Computed values

Crystal  Case  Method  Remark  Result
[In(C3H4N2)2(OH)(H2O)3]2+ in water  octahedral, singlet, ligand bound by 2 ring N, protonated at ring N ×2; ligand, in any protonation state: pyrazole  ωB97M-V/SMD//B3LYP-D4 with no outer waters  -  lowest Wiberg bond order from In to the ligand's ring N 0.38; highest Wiberg bond order from In to the ligand's ring N 0.40; Wiberg bond order from In to hydroxide 0.57; lowest Wiberg bond order from In to water 0.25; highest Wiberg bond order from In to water 0.27
amorphous indium gallium zinc oxide with an atomic ratio of In:Ga:Zn = 2:1:1  O atom (bonded to 2 In and 1 Zn; 3.06 Å from the defect) at an O vacancy with one H 3.4 Å away (charge -1; as H on metal; the missing O was bonded to 3 In and 1 Zn; the metals nearest to the vacant site are Ga at 1.6 Å, In at 1.7 Å, In at 2.4 Å, Zn at 3.0 Å and In at 3.6 Å)  LAK on r²SCAN geometries  such values missed their lab check; a learned potential made the glass; metals trap two of the electrons, and in HSE06 such forms are almost never as stable as charge +1  quadrupole coupling C_Q of ¹⁷O 3.76 MHz
AlMe2(OiPr) adsorbed on chlorinated monoclinic HfO2(-111), with 2.3 terminal Cl and 6.9 bridging Cl per nm²  molecularly adsorbed at 0.76 per nm²  RPBE-D3//r²SCAN+rVV10  not checked against measurements; counts from the monomer, though the vapour can be largely dimers  adsorption energy (negative if bound) -0.69 eV
S diffusion into the Si-terminated TaSi2(10-12) surface  θ_S = 1.0 atoms/nm², lowest surface minimum → lowest subsurface minimum ≤ 2.15 Å deep  RPBE on rescaled rev-vdW-DF2 geometries  not checked against measurements; a lower route may have been missed  overall barrier (without zero-point energy) 6.00 eV